Calculated properties

| formula | space group | case | theory | mean distance to the closest neighbouring atom [angstrom] | z_max − z_min of the atomic positions [angstrom] | lattice constant a [angstrom] |
|---|---|---|---|---|---|---|
| Hf2ZrS3Se3 | P31m | sheet, 1 layer | HSE06+D3 | 2.581 | 2.993 | 6.398 |